First-principles data

Task: estimate the HSE06 ΔSCF on r²SCAN+rVV10 geometries result for a C atom (in C5H9N2, which has no bond to the surface; bonded to H, C and N; one of 2 alike) of reacted 1,3-dimethylimidazol-2-ylidene (turned into C5H9N2 (with H from the slab, with no bond to the surface)) on (101) surface of α-cristobalite SiO2 with a single-silanol density of 4.9 nm⁻² (surface concentration Γ = 0.61 nm⁻²) (remark: not checked against measurements; other products may be lower).
Answer: core-level C 1s binding-energy shift (relative to C bonded to H, C and N in gaseous IMe) 1.31 eV